Computed values

When a surface Si atom (bonded to 3 Si, and to S of the adsorbate; 0.4 Å below the adsorbate-free surface's top heavy atom) beside intact adsorbed COS on bare Si(100), with buckled dimers (p(2×2)) (coverage 0.85 per nm²) is calculated with PBEsol ΔSCF on r2SCAN+rVV10 geometries (remark: its lab check passed, but had no case like this; partly dissociated, with a bond stretched by over 18%), the binding energy Eb of the silicon 2p3/2 level with respect to the vacuum level of the surface without adsorbates (calibrated to one measured line) is 104.54 eV and the XPS chemical shift of Si 2p3/2 from the substrate component is 0.20 eV. When a surface Si atom (bonded to 4 O, and to Cl of the adsorbate; 1.5 Å below the adsorbate-free surface's top heavy atom) beside intact adsorbed MoOCl4 on dried amorphous SiO2, with strained, exposed Si and 1.4 free OH per nm² (coverage 0.69 per nm²) is calculated with HSE06 ΔSCF on r2SCAN+rVV10 geometries (remark: its lab check passed, but had no case like this; one small patch, and a learned potential made the glass; the surface is metastable, as it has a lower form; at best metastable, as a reacted form is lower), the binding energy Eb of the silicon 2p3/2 level with respect to the vacuum level of the surface without adsorbates (calibrated to one measured line) is 109.82 eV and the XPS chemical shift of Si 2p3/2 from the substrate component is 0.97 eV.